DFT results

K2ZrO3 (space group Pnma), +6.75% shear strain between [001] and [010]; DFT-LDA; average electron effective mass 0.52 m_e